Calculated properties

DFT (LDA) predicts that rhombohedral LaYGeSe(112̄0) [R3m, no. 160] (d_slab = 6.3 Å) has a DOS near EF (about ±0.2 eV) of 0.879 states/eV per atom. DFT-HSE06 predicts that a thin (100)-oriented layer of HfAgZn (thickness: approx. 8 Å, indexing: ordered cell, substitution: Au for outermost Ag) has a DOS near EF (about ±0.2 eV) of 0.548 states/eV per atom. r2SCAN+SOC predicts that Zr2GaC [R3m] has a DOS near EF (about ±0.2 eV) of 0.317 states/eV per atom and a mean Fermi velocity ⟨vF⟩ of 4.987 10⁵ m/s. DFT-r2SCAN predicts that tetragonal LaNi₄In₆(100) [I4̄2m, no. 121] (d_slab = 10.0 Å) has a DOS near EF (about ±0.2 eV) of 0.698 states/eV per atom. DFT-PBEsol gives orthorhombic Hf₆CuZn₅(001) [Immm, no. 71] (d_slab = 13.8 Å) a DOS near EF (about ±0.2 eV) of 0.839 states/eV per atom. AM05 predicts that ScVO3 [R-3] has a DOS near EF (about ±0.2 eV) of 0.598 states/eV per atom, an electron spin polarization in an energy window around EF of 100 % and a maximum spin magnetic moment on a single atom of 1.781 μB. HSEsol predicts that tetragonal Mg₂Zn₂Al(100) [P4/mbm, no. 127] (d_slab = 16.5 Å) has a DOS near EF (about ±0.2 eV) of 0.364 states/eV per atom. DFT-HSE06 predicts that hexagonal Ti₄AlSnC₂(112̄0) [P6̄m2, no. 187] (d_slab = 7.7 Å) has a DOS near EF (about ±0.2 eV) of 0.434 states/eV per atom.